Computed values

When the (100) facet of Sb2 Zn3 (P-1) (4.2 Å film) is calculated with HSE06 hybrid DFT, the computed band gap Eg is 1.4 eV.

When Al3 Ga1 H4 Na4 P4 (Cm) is calculated with HSE06 hybrid DFT, the computed band gap Eg is 2.9 eV.

We ran DFT (PBEsol) on the (110) surface of Ag2Al (P4/nmm) (8.1 Å film) and found that its computed band gap Eg is 0.0 eV.

When a (100) film of Y2HfGa2 (about 14 Å thick (on the ordered crystal's own axes), with Al for the outermost Ga) is calculated with HSE03, the computed band gap Eg is 0.0 eV.

When the (11-20) facet of Ba1 Ga1 Ir1 Sr1 (R3m) (4.3 Å film) is calculated with DFT (PBEsol), the computed band gap Eg is 0.0 eV.

We ran BLYP on the (10-10) facet of Ir5 Pd1 (P-3m1) (7.0 Å film) and found that its computed band gap Eg is 0.0 eV.

When the (100) facet of Ca1 Cu1 Ga2 Pt1 (I-4m2) (4.1 Å film) is calculated with HSE06 hybrid DFT, the computed band gap Eg is 0.0 eV.

We ran HSE06 hybrid DFT on Pd1 Si2 (Pnnm) and found that its computed band gap Eg is 0.0 eV.

We ran r2SCAN meta-GGA on Ag1 O4 Ru1 (I41/a) and found that its computed band gap Eg is 0.0 eV.

We ran HISS+SOC on an isolated sheet of Cl2 H1 Tl1 (P21/m) (2 layers) and found that its computed band gap Eg is 4.2 eV.

When Pb2 Pt1 (I4/mcm) is calculated with HSE06 hybrid DFT, the computed band gap Eg is 0.0 eV.

When the (311) facet of Li2 O1 (Fm-3m) (9.7 Å film) is calculated with HSE06 hybrid DFT, the computed band gap Eg is 3.9 eV. When bulk Li2 O1 (Fm-3m) is measured, the band gap is 8.0 eV (single crystal).

When Co6 Fe5 Si1 (Immm) is calculated with PBEsol+SOC, the computed band gap Eg is 0.0 eV.

When the (10-10) facet of F6 Tl2 Zr1 (P-3m1) (15.8 Å film) is calculated with DFT (PBEsol), the computed band gap Eg is 5.0 eV.

We ran r2SCAN meta-GGA on the (100) surface of Sc2PdSi2 (P4/mbm) (9.5 Å film) and found that its computed band gap Eg is 0.0 eV.

We ran HSE06 hybrid DFT on the (110) surface of ZrTiCoPd (P4mm) (6.3 Å film) and found that its computed band gap Eg is 0.0 eV.

When P1 Te1 Y2 (Cmcm) is calculated with r2SCAN meta-GGA, the computed band gap Eg is 0.0 eV.

When S5 Se5 Sn4 Ti1 (Cm) is calculated with HSE06+D3(BJ), the computed band gap Eg is 0.9 eV.

We ran DFT-LDA on Fe1 Ni1 Pt2 (I-4m2) and found that its computed band gap Eg is 0.0 eV.

When the (11-20) facet of Bi1 La1 Te1 Y1 (R3m) (4.5 Å film) is calculated with HSE06 hybrid DFT, the computed band gap Eg is 0.0 eV.

We ran r2SCAN0 on Ni4 O8 Si1 Sn1 (F-43m) and found that its computed band gap Eg is 4.6 eV.

We ran sX-LDA on an isolated sheet of In1 Sb5 Se4 Te5 (Cm) (2 layers) and found that its computed band gap Eg is 0.6 eV.

When the (100) facet of Al1 Au2 Sr2 (Fdd2) (5.4 Å film) is calculated with HSEsol, the computed band gap Eg is 0.0 eV.

We ran rev-vdW-DF2 on a (110) film of YPd2Sn (about 7 Å thick, with Ni for the outermost Pd) and found that its computed band gap Eg is 0.0 eV.